Crystal  Space group  Method  Cell volume per atom [A^3/atom]
Ca4SnBi4  P212121, #19  r2SCAN  33
GeIrO3  P-31m, #162  r2SCAN  13